Simulation summary

Formula  Symmetry  Case  Method  Lowest ω_opt(Γ) (< 0 if imaginary) [cm^-1]  Mean high-frequency relative permittivity  Long-wavelength index of refraction (isotropic average)  Linear birefringence (e-ray index minus o-ray index)  lab value
silicon nitride  Fd-3m, #227  using the Ge3N4 cell parameters  DFT-PBEsol  241.3  6.122  2.474  0.000  unstrained Si3N4 (amorphous): electronic permittivity = 4.2, refractive index = 2.05